Simulation summary

Q: What does HSE06 hybrid DFT give for a freestanding sheet of BiSbSe3 (space group R3m) (1 layer) (remark: doubtful)?
A: The electron affinity (EA) is 4.9 eV.

Task: estimate the revTPSS result for the (010) surface of CaC2-II (space group C2/c) (8.2 Å film) (remark: doubtful: it includes the strain energy of another functional's geometry).
Answer: E_surf 0.9 J/m2

Q: What does GGA-PBEsol give for a neutral O interstitial in Mg4ZrTiO8 (space group C2/m) (28-atom cell)?
A: The largest displacement of a host atom is 0.781 Å.

Q: What does rSCAN give for tin on the aluminum site (next to 6 Al and 6 Mn) in VMnAlC (space group P-6m2) (25% Sn)?
A: The density of states within about 0.4 eV of the Fermi energy is 0.486 states/eV per atom, the spin polarisation near the Fermi level is -20.22 %, the total magnetization of the cell is 10.76 μ_B and the max. atomic spin moment ms is 2.621 μ_B.

Task: estimate the DFT-LDA result for Ag2HgSiTe4 (space group I-42m).
Answer: K0 55 GPa

Task: estimate the r2SCAN meta-GGA result for Cd2PCl (space group P3m1).
Answer: average volume per atom 28 Å³ per atom

When bulk BaSe (NaCl structure, Fm-3m) is measured, the smallest direct gap is 3.66 eV (2 K, at X).
Task: estimate the PBEsol+D3 result for a rocksalt BaSe(1 1 0) slab (space group Fm-3m) (13.9 Å film).
Answer: computed smallest valence-to-conduction band gap at the same k-point 1.852 eV

Q: What does DFT-LDA give for a GaAlO3(11-20) slab (space group R-3) (7.3 Å film) (remark: doubtful: it includes the strain energy of another functional's geometry)?
A: The E_surf is 2.0 J/m2.

Task: estimate the GGA-PBE result for neutral sulfur on the selenium site (site 1 of 2) in ordered In0.25Ga0.75Se0.5S0.5 (space group P3m1) (32-atom cell, from the pure elements) (remark: doubtful: it includes the strain energy of another functional's geometry).
Answer: defect formation energy -0.2 eV

When Al2O3 (α, R-3c) is measured, the band gap is 8.8 eV (direct).
Q: What does PW91 give for theta-Al2O3 (space group C2/m)?
A: The computed smallest valence-to-conduction band gap at the same k-point is 4.716 eV.

Q: What does GGA-PBE give for ilmenite-type ZnSnO3?
A: The average ε∞ is 4.891 and the isotropically averaged refractive index n(λ → ∞) is 2.212.

Task: estimate the r2SCAN meta-GGA result for chlorine on the sulfur site in AgCuS (space group Pnma) (1 in 8).
Answer: average of the 5 shortest interatomic distances from the doping site 2.749 Å and relative variation of the volume per atom 2.524 %